r2SCAN meta-GGA gives a (11-20)-oriented surface of NaCrSe2 in R3m, #160 (3.7 Å film) an E_vac − EF of 4.33 eV.
rVV10 gives a two-dimensional (2D) nanosheet of In2Po5 in C2/m, #12 (2 layers) an energy of cleavage of 0.46 J/m².
PET-MAD-S 1.6 (machine-learned potential) gives Pb substituting for Sn in SnInO4 in I-4m2 (1 in 5) a substitution energy E_sub of 2.69 eV.
GAM gives La4P3F in Cmmm, #65 a DOS within ~0.4 eV of EF of 0.899 states/eV per atom.
DFT (PBEsol) predicts that a neutral Ga vacancy in Fe2GaAl in Fm-3m (32-atom cell) has a DOS within ~0.4 eV of EF of 1.006 states/eV per atom, a spin polarization near EF of -32.54 % and a highest spin magnetic moment among all atomic sites of 1.730 Bohr magnetons.
vdW-DF2 gives Cu substituting for Pb in β-PbO2 in P42/mnm (1 in 8) a substitution energy E_sub of 3.11 eV.
r2SCAN meta-GGA gives the Ga_Al defect (site 1 of 3) in In3Al3NP5 in P3m1, #156 (1 in 9) a substitution energy E_sub of 0.48 eV.
DFT (PBEsol) predicts that a (110)-oriented surface of WPtNi in I4mm, #107 (9.6 Å film) has an E_vac − EF of 4.97 eV.
DFT (PBEsol) predicts that a (110)-oriented surface of RuPt in P4/nmm, #129 (5.7 Å film) has an E_vac − EF of 5.32 eV.
r2SCAN meta-GGA predicts that a neutral O vacancy in Ba2CaFeO6 in Fm-3m (30-atom cell, from the pure elements) has a formation enthalpy of 0.15 eV.
r2SCAN meta-GGA gives Cs2NiBrCl5 in I4mm, #107 a formation enthalpy of -1.40 eV/atom.
r2SCAN meta-GGA gives Y2CoNiB2N2 in P-4m2, #115 an a of 3.470 Å and a c of 7.470 Å.
DFT-LDA gives the (110) surface of HfSnS3Se in Imm2 (5.2 Å film) an IP of 5.81 eV.
DFT (PBEsol) gives the Ir_Nb defect in monoclinic AlNbO4 in C2/m, #12 (16.7% Ir) a M_tot per cell of 2 Bohr magnetons.
HSE06 hybrid DFT predicts that the neutral Sn_Cu defect (site 2 of 4) in ScCu8Sn3 in P3m1, #156 (36-atom cell, from the pure elements) (remark: doubtful: it includes the strain energy of another functional's geometry) has a formation enthalpy of 1.18 eV.
r²SCAN+rVV10 predicts that a (110)-oriented surface of Fr3FeF6 in Fm-3m, #225 (10.1 Å film) has an E_vac − E_CBM of 3.23 eV.
DFT-LDA gives a (100)-oriented surface of TiPd3 in I4/mmm, #139 (7.7 Å film) an E_vac − EF of 4.65 eV.
mBEEF gives a (010)-oriented surface of AgTl2CrCl6 in C2/m, #12 (13.8 Å film) an IP of 7.19 eV.
r2SCAN meta-GGA gives the Pt_Au defect (14-fold site) in BaAu8Zn4 in C2/m, #12 (1 in 16) an a of 10.46 Å, a lattice parameter b of 9.389 Å, a c of 5.433 Å, an average distance from the dopant site to its 14 nearest neighbors of 3.037 Å and a ΔV_atom/V_atom of -0.549 %.
HSEsol gives orthorhombic BeSiN2 a calculated max. energy gap near EF of 6.389 eV and a calculated energy gap between occupied and unoccupied states of 6.389 eV.
r²SCAN+rVV10 gives Si substituting for Bi (site 3 of 3) in Bi3InS6 in Cm (1 in 9) a substitution energy E_sub of 0.86 eV.
r2SCAN meta-GGA predicts that CsMg4P2As in P4/mmm, #123 has an a of 4.406 Å and a c of 10.66 Å.
DFT (PBEsol) gives a neutral Ca-on-Au antisite in CaAuZn2Ge in I4mm (25-atom cell, from the pure elements) a formation enthalpy of 2.00 eV.
r2SCAN meta-GGA gives the C_N defect (site 1 of 7) in Ta3Nb4N7 in Amm2, #38 (7.14% C) an a of 2.877 Å, a lattice parameter b of 2.950 Å, a c of 35.85 Å, an average distance from the dopant site to its 6 nearest neighbors of 2.230 Å and a ΔV_atom/V_atom of 0.362 %.